First-principles data

| formula | space group | method | result |
|---|---|---|---|
| BiLa3Te2 | Cmmm | r2SCAN+rVV10 | volume 34.6 Å³ per atom |
| Ba3NCl3 | C2/m | r2SCAN+rVV10 | mean Bader charge (Ba) 1.44 e; mean Bader charge (N) -1.78 e; mean Bader charge (Cl) -0.85 e |
| Zr2PdCu3Al2 | P3m1 | r2SCAN meta-GGA | states at the Fermi level 0.32 per eV per atom |
| Sn8O13P2 | C2/m | r2SCAN meta-GGA | bulk modulus 29 GPa |